[r2SCAN] Ba-Pt-Hg compound Ba₂PtHg in Fm-3m, (311) slab, different surface termination: E_surf = 0.51 J m⁻²
[r²SCAN+rVV10] AcAlF6 in R-3, (10-10) surface: E_surf = 0.82 J m⁻²
[PBE] Cs-Sn compound CsSn₂ in P-3m1, (0001) slab: E_surf = 0.25 J m⁻²
[r²SCAN+rVV10] yttrium zirconium telluride YZrTe in I4/mmm, (001) slab: E_surf = 1.23 J m⁻²